First-principles data

| Crystal | Space group | Theory | ΔE_f [eV/atom] |
|---|---|---|---|
| Ru34AlO2 | P3m1 | r2SCAN meta-GGA | -0.2 |
| MnAlSi | P4/nmm | r2SCAN meta-GGA | -0.3 |
| MnFe₂Pd | P4/mmm | r2SCAN meta-GGA | -0.1 |
| Bi₃RhZrIr₃O₁₄ | C2 | r2SCAN meta-GGA | -1.4 |